First-principles data

r²SCAN predicts that Cl migration by the interstitial mechanism in Ti2N [P42/mnm] (at rest Cl takes a site of N and pushes that atom out, at the highest saddle for diffusion in three dimensions, Cl next to 6 Ti, host N displaced off the lattice sites) has an energy quantum of the softest of the three localised chlorine vibrations with the host held fixed of 45 meV, a ħω_2 of Cl in the frozen host (ω1 ≤ ω2 ≤ ω3) of 49 meV and a ħω_max of the three Cl modes (fixed host) of 52 meV.

LDA on r2SCAN+rVV10 geometries gives an unsupported 8-cation-layer Hf0.5Zr0.5O2 (011) slab cleaved from the centrosymmetric orthorhombic Pbcn phase (cations ordered in alternating Hf and Zr planes, 2 H2O added to each face of the 38 Å² surface cell, Miller indices for a 4.9 × 5.7 × 5.2 Å cell) (remark: not checked against measurements; it may have no barrier to the lower form; sensitive to the arrangement of H; only metastable) an absolute vacuum-level difference between the two surfaces of 0.12 eV.

r2SCAN+rVV10 gives a loss peak (mostly the bend of OH bonded to Hf and Si) in the infrared difference spectrum (after less before, reacting groups only, field normal to the surface, 20 cm-1 line width) of the step O-H* + O-Hf(OH)3* → (O)2Hf(OH)2* + H2O (earlier: HfCl4 binds at O-H and loses Cl as HCl, then H2O replaces the grafted group's Cl with OH, releasing HCl (three times)) on amorphous SiO2 with 4.1 OH/nm² (simulation cell of 1.5 nm²) (remark: not checked against measurements; one small patch, and a learned potential made the glass; the product may have lower forms) an IR int. loss (normalized per cell, height-matched single line) of 100 km/mol.

ωB97M-V//ωB97X-D3(BJ) predicts that the gas-phase dissociative electron attachment e⁻ + SbCl2(OiPr) → SbCl(OiPr) + Cl⁻ (remark: not checked against measurements) has a thermodynamic threshold energy at 0 K of -0.03 eV.

rev-vdW-DF2 predicts that the reaction Ir(acac)3* → Ir(acac)2* + acac* on Ir(211) precovered with 2.2 B per nm² (1.82 nm² cell, acac: acetylacetonate) (remark: this method missed its lab check on clean surfaces' barriers; DFT didn't follow the whole path; the clean surface's value is doubtful) has a change in transition-state energy from the clean surface, with both energies relative to the gas of -0.31 eV.

RPBE//r2SCAN+rVV10 gives the etch step *HfCl + HCl(g) → *HfCl-Cl + H (on 1 O), where Cl is shared with Hf (HCl splitting its H-Cl bond; once the site has reacted with 1 HCl) on uncovered monoclinic HfO2 (-111) (cell area 1.31 nm²) (remark: not checked against measurements; a higher saddle may lie on the way; a lower path may exist; other bonds change too; the product isn't quite the equation's; the saddle covers only a later part of the step; the saddle covers only part of the step) an activation energy of the reverse reaction of 0.45 eV.

r2SCAN+rVV10 gives a gain peak (mostly the C-H stretch of CH3 bonded to Al and Ru) in the infrared difference spectrum (after less before, reacting groups only, field normal to the surface, 20 cm-1 line width) of the step AlMe3 → AlMe2* + Me* on ruthenium(0001) carrying a quarter monolayer of oxygen in hcp hollows, (2×2) (simulation cell of 1.0 nm²) (remark: such values missed their lab check in r2SCAN+rVV10; the product may have lower forms) a harmonic frequency ω of 2876 cm-1.

r2SCAN+rVV10 on r2SCAN geometries gives one impact of a neutral 25 eV Kr atom on Si(100)-(2×1):H with one H per dimer Si atom (normal incidence, impact parameter 1.92 Å to Si (1.2 Å below the top) and 0.14 Å to another Si (2.5 Å below the top), slab at 0 K) (remark: not checked against measurements; the slab is thin for this impact; not converged with the k-mesh; a longer run might end differently; one trajectory, not a mean) a lasting energy change of the relaxed slab holding the Kr and whatever left it, at rest, relative to the untouched slab and the free projectile of 9.89 eV.

PBEsol at r2SCAN's lattice gives a boron–magnesium defect pair (BSi–MgSi) in 4H-SiC [P6_3mc] (4H polytype, charge -2, C1 symmetry, local vibrational mode: the 3rd highest of 3, mostly of atoms other than the defect's B, in a phonon gap) (remark: its lab check passed, but had no case like this) a harmonic frequency ω of 646 cm-1.

LC-ωPBE predicts that an O vacancy in the near-interface region of SiO2 on polar-face 4H-SiC (5.6 Å into the amorphous SiO2 from interface 2, the C face, (000-1), of 4H-SiC against SiO2, total charge 0, reaction: Si-Si + a free H atom → Si• + H-Si, or a bridge of H) (remark: one path at one site in one model; not checked against measurements) has a forward reaction barrier of 0.16 eV, a reverse reaction barrier of 1.27 eV and a reaction energy of -1.11 eV.

r2SCAN+rVV10 gives the etch step *Mg + *OH + HCl(g) + H2O(g) → *Mg-Cl + H2O(g) + H2O(g) (HCl turning OH into H2O, with H2O as the proton's relay) on hydroxylated MgO(111), 13.1 bridging OH/nm² (in-plane cell area of 0.91 nm²) a ΔZPE of reaction (isolated reactants to isolated products) of 0.05 eV.

DLPNO-CCSD(T)/CBS//B3LYP-D4 plus ωB97M-V/SMD solvation gives Si-N bond rupture at SiF2-NH in the SiF2NH(SiH2NH) ring by F⁻ in aqueous solution, as a cluster model of SiN_x (3 additional explicit H₂O, etchant at 1 mol L⁻¹, associative reaction path) (remark: this method missed its lab check) a relative Gibbs energy of the post-reaction complex (25 °C, separated reactants as zero) of -117.3 kJ/mol.

r²SCAN predicts that a Zn atom (bonded to 4 O; 3.43 Å from the defect) at an O vacancy holding one H (charge +1; as H on metal; the missing O was bonded to 4 Zn; nearest metals Zn at 1.8 Å, Zn at 1.9 Å, Zn at 2.6 Å, Zn at 2.7 Å and Zn at 3.1 Å) in amorphous Ga-Zn mixed oxide with a molar Ga-to-Zn ratio of 1:5 (remark: not checked against measurements; a learned potential made the glass; without the cell's charged background, about 0.2 eV higher per unit of positive charge; with the core hole its sign may differ) has an initial-state zinc 1s core-electron binding energy minus its mean value in the film without defects of -0.18 eV and a change in the atom's initial-state Zn 1s binding energy on introducing the defect of -0.21 eV.

optB88-vdW on rev-vdW-DF2 geometries gives an ordered monolayer of the alcohol C8H18O (R-OH → RO* + H*, R = octyl, H* on a surface anion) on alpha-phase Al2O3 with a clean exposed (1-102) plane (packing density 4.11 molecules/nm², 1 per supercell) (remark: this kind of calculation missed its lab check; such changes were mostly too negative) a work function shift ΔΦ on coating (vacuum-level step, excluding band bending) of -0.51 eV.

r2SCAN+rVV10 gives the reaction 1/2 N2(g) → N(surface) on N-adsorbed W(110) (θ = 10.6 N/nm², initially adsorbate-free surface) (cell area 0.85 nm²) (remark: this method missed its lab check; a rebuilt layer, which a real surface needn't reach) an average reaction energy from zero to this coverage of -1.73 eV and a mean reaction energy between 7.1 nm⁻² and this coverage of -1.14 eV.

r²SCAN gives a fluorine–lithium defect pair (FN–LiGa) in GaN (charge 0, Cs symmetry, atom: the defect's Li, with 3 N and 1 F as neighbours) an on-site force constant along the stiffest axis (all other atoms fixed) of 7.28 eV/Å², a self-force constant along the middle principal axis with the rest of the lattice frozen of 6.81 eV/Å² and an on-site force constant along the softest direction (all other atoms fixed) of 3.15 eV/Å².

r2SCAN with HSE06 band edges + a polaron self-interaction correction gives an antimony-for-carbon substitution (SbC) in orthorhombic Si2CN4 [Aea2] (remark: such peaks were too low in GaN; this method missed its lab check on levels) an emission maximum assuming radiative electron capture by a center of charge 0 of 2.77 eV.

r²SCAN predicts that dissolved Os in Al [Fm-3m] (remark: this method missed its lab check on differences between solutes) has an activation energy for vacancy-mediated diffusion at equilibrium, referenced to the most stable site of 3.14 eV.

r²SCAN gives GaP (F-43m) with O replacing 3.12% of the P atoms (7.7×10²⁰ cm⁻³) (periodic charge-neutral doping, pristine r2SCAN lattice constants, SOC not included) (remark: not checked against measurements) a calculated Eg(doped) − Eg(undoped), taken between host-like band edges of 0.127 eV.

HSE06 ΔSCF on r2SCAN+rVV10 geometries gives an N atom (bonded to 2 C and Si, and to Zn of the surface) of intact adsorbed SiMe3(NMe2) on fluorinated wurtzite-phase ZnO(10-10) carrying 11.9 F/nm² (at a coverage of 0.75/nm²) (remark: not checked against measurements; the surface is metastable, as it has a lower form; a bond of the surface opens) a N 1s core-level shift relative to N bonded to 2 C and one Si in gas-phase SiMe3(NMe2) of 2.48 eV.

r²SCAN gives a near-interface arsenic vacancy in the Al2O3/Ga-terminated GaAs(001) stack (interface 1, upper (001) surface of GaAs, cation-terminated, adjoining Al2O3: site 4.7 Å within GaAs, bonded to 4 Ga) (remark: one site in one model; the same calculation in HSE06 missed its lab check) an Et − Ev (+1/-1), GaAs of 0.45 eV.

transition-state theory with Eckart tunneling on ωB97M-V//ωB97X-D3(BJ) gives the gas-phase oxidative addition RhH(CO)3 + N2H4 → RhH(NH2)2(CO)3 (remark: this method missed its lab check on rates; spin-contaminated; may be far slower at low pressure) a log10(k∞/cm³ molecule⁻¹ s⁻¹) at 100 °C of -44.1, a log10(k∞/cm³ molecule⁻¹ s⁻¹) at 200 °C of -37.5, a log10(k∞/cm³ molecule⁻¹ s⁻¹) at 300 °C of -33.1 and a log10(k∞/cm³ molecule⁻¹ s⁻¹) at 400 °C of -30.0.

r2SCAN+rVV10 predicts that zinc blende ZnS with Ca on 4.17% of the cation sites (stress-free, one quasi-random Zn46Ca2S48 cell) (remark: not checked against measurements) has a ΔE vs. wurtzite (B4) of -3.0 meV per formula unit.

PBEsol gives P diffusion along the Σ7 (321)[-111] symmetric tilt grain boundary in fcc Rh (remark: the same calculation in r2SCAN missed its lab check) an excess energy of P on a substitutional site over the most favorable P configuration there of 0.00 eV, a ΔE(P_Rh–V_Rh) vs. the lowest-energy P configuration there of 0.81 eV and an energy of the P interstitial/interstitialcy relative to the lowest-energy P configuration there of 0.01 eV.

HISS gives a substitutional oxygen impurity (OC) in cubic diamond (C) (μ_tot(q = 0) = 0 μB, μ_tot(q = -1) = 1 μB) (remark: the spin is unsure; may be a broken-symmetry spin state) an offset ΔQ of the potential energy curve minima for charge states 0 and -1 of 0.72 amu^½ Å and a maximum displacement of any atom between the q = 0 and q = -1 geometries of 0.16 Å.

rev-vdW-DF2 predicts that the reaction MoH2Cp2* → MoH2(Cp)* + (Cp)* on Mo(110) precovered with 4.6 NH per nm² (A = 1.75 nm²) (remark: this method missed its lab check on clean surfaces' barriers; an adsorbate's ring lies on the surface, and has nearly left its metal) has an ETS − EIS, with the adsorbed reactant as initial state of 0.39 eV.

r²SCAN predicts that Pca2₁ HfO2 with Al on 6.25% and Ta on 6.25% of the cation sites ((001) film with εxx = εyy = -2% in the film plane, one Hf28Al2Ta2O64 SQS supercell, homogeneous reversal via space group Pbcm, O atoms traversing the cation planes) (remark: the same calculation in r2SCAN+rVV10 missed its lab check; real films switch at far lower fields) has an Ec,int from the path's maximum slope, forward direction of 17.0 MV/cm and an Ec,int from the path's maximum slope, backward direction of 16.4 MV/cm.

PBEsol ΔSCF on r2SCAN+rVV10 geometries gives a C atom (bonded to O and Mo; C-O 1.15 Å, C-Mo 1.98 Å; one of 3 alike) of intact adsorbed Mo(CO)6 on adsorbate-free β-Si3N4(0001) (at a coverage of 0.67/nm²) (remark: not checked against measurements; the surface is metastable, as it has a lower form; at best metastable, as a reacted form is lower) a C 1s XPS binding-energy shift w.r.t. C bonded to O and Mo in gas-phase hexacarbonylmolybdenum(0) of -0.99 eV.

ωB97M-V//ωB97X-D3(BJ) gives gaseous CoCp(C4H6)⁻ (rearranged, anion of: (butadiene)(cyclopentadienyl)cobalt) (remark: a ground state's spin is unsure) a ground-state spin multiplicity (2S + 1) of 2.

r2SCAN+rVV10 predicts that wurtzite Al0.67Sc0.33N(0001) sandwiched between short-circuited Ru(0001) electrodes (10 cation monolayers, zigzag-chain minority-cation order, hcp Ru epitaxially strained to the film, abrupt interfaces, single-domain state) (remark: not checked against measurements) has a zero-field OOP polarization of the mid-film geometry (layered-hexagonal ref.) of 108.0 μC/cm², a D-field in the middle of the film of 108.8 μC/cm², a mid-film strain along the film normal, referenced to bulk with identical in-plane lattice constants of 0.2 % and an avg. out-of-plane polar cation–anion offset (bulk) of 0.50 Å.

PBEsol + non-self-consistent spin-orbit coupling on rescaled r2SCAN geometries gives a freestanding 1.05 nm thick membrane with (10-11) surface orientation, made of hexagonal Re [P6_3/mmc] (thickness 10 atomic layers, two Re-terminated surfaces, each cut 0.35 Å above the underlying layer, T = 300 K, I ∥ [11-2-3]) (remark: not checked against measurements) a ballistic electrical conductance per unit transverse length of 6.81 G₀/nm, a ballistic conductance per unit area of 0.503 ×10¹⁵ S/m², a ballistic G/A as a fraction of the bulk value of 0.510 and a CRTA conductivity divided by the bulk value at identical τ of 0.200.

ωB97M-V with measured sublimation enthalpies and rev-vdW-DF2's formation energy of the solid gives the reaction NiCp(NO)(g) + 2 SiH2I2(g) → NiSi(s) + CpH(g) + SiI4(g) + 1/2 H2(g) + 1/2 N2(g) + H2O(g) (remark: this method missed its lab check) a reaction enthalpy ΔH at T = 298 K of -5.11 eV.